{"formula": "AlGa2InS6", "sg": "No. 8", "xc": "SevenNet-0 (machine-learned potential)", "remark": "doubtful: it relaxed to a cell whose proportions differ from the given one's by over 8%", "E_f [eV/atom]": -0.7}